| compound | case | method | remark | result |
|---|---|---|---|---|
| rutile-type TiO₂ | (111) film strained to 50% of the lattice mismatch with WO₂, space group C2/c, ideal rutile axes with a ≤ b | DFT (LDA) | not checked against measurements | lattice constant a 4.635 angstrom; unit-cell dimension b 4.635 angstrom; length of lattice vector c 2.903 angstrom; V/Z 31.15 Å³; maximum deviation from 90° of the angles between lattice vectors 1.8 ° |
| the aqueous cleavage of the Si-Br bond of SiH(SiH3)2-Br (a cluster model of silicon after a halogen's etch) by F⁻ | 3 further explicit waters, etchant at 1 mol/L, associative path | LC-ωPBE-D3(BJ)/SMD//B3LYP-D4 | this method missed its lab check; rough, as its top isn't a saddle | Gibbs free energy barrier at 25 °C (largest rise from the reactants or any preceding minimum) 34.9 kJ mol⁻¹; log10 of the Eyring rate constant per bond (s⁻¹) at 25 °C and 1 M etchant 6.7 |